Calculated properties

With ωB97M-V//PBE0-D3(BJ), we obtain for the gas-phase reaction Cd(NEtMe)2 → CdH(NEtMe) + MeN=CHMe (remark: not checked against measurements) a molar enthalpy of reaction, Δ_rH_m, at 298 K of 45.0 kJ/mol, a reaction free energy at 298 K and 1 bar of -5 kJ/mol, a reaction free energy at 500 K and 1 bar of -43 kJ/mol and a reaction free energy at 700 K and 1 bar of -80 kJ/mol.
Calculations on the gas-phase silylation NiCl2 + SiH4 → Ni(SiH3)Cl + HCl with r²SCAN-D4//ωB97X-D3(BJ) (remark: not checked against measurements) yield a H(products) − H(reactants) at 298 K of 126.3 kJ/mol.
Calculations on the gas-phase protolysis MoF5 + HCl → MoClF4 + HF with PW6B95-D3(BJ)//ωB97X-D3(BJ) (remark: the same calculation in ωB97M-V missed its lab check on transition metals' reaction enthalpies) yield a H(products) − H(reactants) at 298 K of -6.1 kJ/mol.
With ωB97M(2)//PBE0-D3(BJ), we obtain for the gas-phase reaction Ru(EtCp)Me(CO)2 + NH3 → Ru(EtCp)(NH2)(CO)2 + CH4 (remark: not checked against measurements) a molar enthalpy of reaction, Δ_rH_m, at 298 K of 12.0 kJ/mol.
Calculations on the gas-phase reaction Ga(OiPr) → Ga(OH) + propene with PBE0-D3(BJ) (remark: not checked against measurements) yield a molar enthalpy of reaction, Δ_rH_m, at 298 K of 67.1 kJ/mol and a reaction entropy at 298 K and 1 bar of 159 J/(mol K).
With CCSD(T)//PBE0-D3(BJ), we obtain for the gas-phase reaction TeHF → Te + HF (remark: not checked against measurements; spin-orbit coupling is treated only roughly) a molar enthalpy of reaction, Δ_rH_m, at 298 K of 32.5 kJ/mol.
With PW6B95-D3(BJ)//ωB97X-D3(BJ), we obtain for the reaction TiF₄(g) + Si₂H₆(g) → Ti(SiH₃)F₃(g) + SiH₃F(g) (remark: not checked against measurements) a H(products) − H(reactants) at 298 K of 64.0 kJ/mol.
With r²SCAN-D4//PBE0-D3(BJ), we obtain for the gas-phase reaction AlH(CH3)F → Al(CH3) + HF (remark: not checked against measurements) a 298 K enthalpy of reaction of 316.0 kJ/mol.
Calculations on the gas-phase reaction WCl5 + Si(OH)(NH2)3 → W(OSi(NH2)3)Cl4 + HCl (second reactant: a molecular model of a silanol on nitride; surface modeled: silicon nitride) with PBE0-D3(BJ)//ωB97X-D3(BJ) (remark: not checked against measurements; strong spin-orbit coupling is left out) yield a H(products) − H(reactants) at 298 K of -60.6 kJ/mol.
With ωB97M-V//ωB97X-D3(BJ), we obtain for the gas-phase reaction Ru(C6H6)(chd) + Si(O)(OSiH3)3 → Ru(cyclo[CH2CHCHCHCHCH])(C6H6) + Si(OH)(OSiH3)3 (second reactant: a molecular model of a non-bridging oxygen, which is an Si-O radical; surface modeled: silica; chd: 1,3-cyclohexadiene) (remark: not checked against measurements) a H(products) − H(reactants) at 298 K of -154.6 kJ/mol, a reaction free energy ΔG at 100 °C and 1 bar of -153.8 kJ/mol, a reaction free energy ΔG at 200 °C and 1 bar of -154.2 kJ/mol, a reaction free energy ΔG at 300 °C and 1 bar of -154.8 kJ/mol and a reaction free energy ΔG at 400 °C and 1 bar of -155.5 kJ/mol.
Calculations on the ligand redistribution ScBr₃(g) + AlI₃(g) → ScBr₂I(g) + AlBrI₂(g) with r²SCAN-D4//ωB97X-D3(BJ) (remark: not checked against measurements) yield a H(products) − H(reactants) at 298 K of 1.7 kJ/mol.
With r²SCAN-D4//PBE0-D3(BJ), we obtain for the gas-phase reaction Ni(EtCp)2 → Ni(EtCp) + EtCp (remark: not checked against measurements) a 298 K enthalpy of reaction of 370.1 kJ/mol.
Calculations on the ligand redistribution In(CH₃)₃(g) + AlH₃(g) → InH(CH₃)₂(g) + AlH₂(CH₃)(g) with PBE0-D3(BJ)//ωB97X-D3(BJ) (remark: not checked against measurements) yield a H(products) − H(reactants) at 298 K of -26.3 kJ/mol.
Calculations on the gas-phase oxidative addition Ru(chd)(CO)2 + Si2H6 → Ru(SiH3)2(chd)(CO)2 (chd: 1,3-cyclohexadiene) with PBE0-D3(BJ)//ωB97X-D3(BJ) (remark: the same calculation in ωB97M-V missed its lab check on transition metals' reaction enthalpies; the path may end in a higher isomer of the product) yield a H(products) − H(reactants) at 298 K of -150.6 kJ/mol.
Calculations on the gas-phase reaction SiF2(CH3)2 → SiF2CH3 + CH3 with r²SCAN+rVV10//PBE0-D3(BJ) yield a 298 K enthalpy of reaction of 381.6 kJ/mol.
With ωB97M(2)//PBE0-D3(BJ), we obtain for the gas-phase reaction Al(dmap)Cl2 → Al(CH3NCH2CH(CH3)O)Cl2 + CH3 (dmap: 1-dimethylamino-2-propoxide) (remark: not checked against measurements) a 298 K enthalpy of reaction of 342.3 kJ/mol.
With ωB97M-V//ωB97X-D3(BJ), we obtain for the gas-phase reaction HF + Si(NH2)3 → H + SiF(NH2)3 (second reactant: a molecular model of a K centre, which is a threefold Si with an unpaired electron; surface modeled: silicon nitride) (remark: not checked against measurements) a H(products) − H(reactants) at 298 K of -130.2 kJ/mol, a reaction free energy ΔG at 100 °C and 1 bar of -112.2 kJ/mol, a reaction free energy ΔG at 200 °C and 1 bar of -107.8 kJ/mol, a reaction free energy ΔG at 300 °C and 1 bar of -103.5 kJ/mol and a reaction free energy ΔG at 400 °C and 1 bar of -99.5 kJ/mol.
With PW6B95-D3(BJ)//ωB97X-D3(BJ), we obtain for the ligand redistribution ScBr₃(g) + Si₂H₆(g) → ScHBr₂(g) + SiH₃SiH₂Br(g) (remark: not checked against measurements) a H(products) − H(reactants) at 298 K of 139.0 kJ/mol.
With ωB97M(2)//PBE0-D3(BJ), we obtain for the gas-phase reaction B(NEt2)3 → B(NHEt)(NEt2)2 + C2H4 (remark: not checked against measurements) a molar enthalpy of reaction, Δ_rH_m, at 298 K of 75.4 kJ/mol.
With r²SCAN-D4//ωB97X-D3(BJ), we obtain for the gas-phase reaction Hf(CH3O)(MeCp)2(CH3) + Si(OH)(NH2)3 → Hf(OSi(NH2)3)(CH3O)(MeCp)(CH3) + MeCpH (second reactant: a molecular model of a silanol on nitride; surface modeled: silicon nitride; MeCpH: 1-methylcyclopentadiene) (remark: not checked against measurements) a H(products) − H(reactants) at 298 K of -27.1 kJ/mol.
Calculations on the gas-phase protolysis Cu(acac)2 + HCl → Cu(acac)Cl + Hacac (Hacac: acetylacetone (enol), acac: acetylacetonate) with r²SCAN-D4//ωB97X-D3(BJ) (remark: the same calculation in ωB97M-V missed its lab check on transition metals' reaction enthalpies) yield a H(products) − H(reactants) at 298 K of 14.2 kJ/mol.
With PBE0-D3(BJ)//ωB97X-D3(BJ), we obtain for the ligand redistribution CuI(g) + AlCl₃(g) → CuCl(g) + AlCl₂I(g) (remark: not checked against measurements) a H(products) − H(reactants) at 298 K of 53.7 kJ/mol.
With PW6B95-D3(BJ)//ωB97X-D3(BJ), we obtain for the gas-phase reaction Si(CH3)2(N(CH3)2)2 + SiF(OH)(OSiH3)2 → Si(CH3)2(N(CH3)2)(OSiF(OSiH3)2) + HN(CH3)2 (second reactant: a molecular model of a silanol beside a fluoride; surface modeled: silica) (remark: not checked against measurements) a H(products) − H(reactants) at 298 K of -85.6 kJ/mol.
Calculations on the gas-phase reaction IrCl3 + NH3 → IrCl2(NH2) + HCl with ωB97M-V//PBE0-D3(BJ) (remark: not checked against measurements; unsure, as CCSD(T) disagrees) yield a molar enthalpy of reaction, Δ_rH_m, at 298 K of -6.6 kJ/mol, a reaction free energy at 298 K and 1 bar of 0.0 kJ/mol, a reaction free energy at 500 K and 1 bar of 4 kJ/mol and a reaction free energy at 700 K and 1 bar of 7 kJ/mol.
With PW6B95-D3(BJ)//ωB97X-D3(BJ), we obtain for the gas-phase protolysis Rh(CH2CHCH2)3 + HN(CH3)2 → Rh(CH2CHCH2)2(N(CH3)2) + CH3CHCH2 (remark: the same calculation in ωB97M-V missed its lab check on transition metals' reaction enthalpies) a H(products) − H(reactants) at 298 K of 72.1 kJ/mol.
With r²SCAN-D4//ωB97X-D3(BJ), we obtain for the ligand redistribution RhCl(PF₃)₂(g) + AlI₃(g) → RhI(PF₃)₂(g) + AlClI₂(g) (remark: not checked against measurements) a H(products) − H(reactants) at 298 K of -42.2 kJ/mol.
Calculations on the gas-phase reaction GeH3(OtBu) → GeH2 + tBuOH with CCSD(T)//PBE0-D3(BJ) (remark: not checked against measurements) yield a molar enthalpy of reaction, Δ_rH_m, at 298 K of 166.4 kJ/mol.
With PW6B95-D3(BJ)//ωB97X-D3(BJ), we obtain for the gas-phase protolysis SiCl(CH3)3 + N2H4 → Si(CH3)3(NHNH2) + HCl a H(products) − H(reactants) at 298 K of 56.5 kJ/mol.
Calculations on the gas-phase reaction CH2CHNCH2 → CH2NH + C2H2 with ωB97M(2)//PBE0-D3(BJ) (remark: not checked against measurements) yield a 298 K enthalpy of reaction of 151.7 kJ/mol.
With PBE0-D3(BJ), we obtain for the gas-phase reaction InH2(hmds) → InH + SiMe3(NHSiMe3) (hmds: bis(trimethylsilyl)amido) (remark: not checked against measurements) a molar enthalpy of reaction, Δ_rH_m, at 298 K of 31.4 kJ/mol and a reaction entropy at 298 K and 1 bar of 149 J/(mol K).
With RPBE//PBE0-D3(BJ), we obtain for the gas-phase reaction Al(CH3CH(CH2)CH3)2(dmap) → AlH(CH3CH(CH2)CH3)(dmap) + CH3C(CH2)CH3 (dmap: 1-dimethylamino-2-propoxide) (remark: the same calculation in ωB97M-V missed its lab check) a 298 K enthalpy of reaction of 50.4 kJ/mol.
With ωB97M(2)//PBE0-D3(BJ), we obtain for the gas-phase reaction BF3 → BF2 + F (remark: not checked against measurements) a 298 K enthalpy of reaction of 705.4 kJ/mol.